SrIn2Bi, (100) film, about 10 Å thick (on the ordered crystal's own axes), with Ga for the outermost In by TM -> density of states within about 0.2 eV of the Fermi level 0.366 states/eV per atom
lead metastannate (PbSnO3) (C2/m), (110) face, 12.7 Å film by WC (remark: doubtful: it includes the strain energy of another functional's geometry) -> surface energy 0.66 J/m²
YScPd (P-62m), (10-10) surface, 12.2 Å film by r2SCAN -> work function 2.81 eV
Pt6Ni5Si (Cmmm), (010) face, 17.3 Å film by r2SCAN+rVV10 -> density of states within about 0.2 eV of the Fermi level 0.945 states/eV per atom, spin polarisation near the Fermi level -63.55 %, largest spin moment on one atom 1.084 μB
W2MoN3 (C2), neutral N vacancy, 36-atom cell by BEEF-vdW -> density of states within about 0.4 eV of the Fermi level 0.502 states/eV per atom
NiAl4 (I4/mmm), (110) face, 3.9 Å film by optB86b-vdW -> work function 4.59 eV
scheelite-type barium tungstate, Cs_Ba, 1 in 4 by HSE06 (remark: doubtful: it includes the strain energy of another functional's geometry) -> substitution energy 6.70 eV
HfTi3Mo4C8 (P-1), Si substituting for C (site 2 of 3), 1 in 24 by TM -> density of states within about 0.4 eV of the Fermi level 0.316 states/eV per atom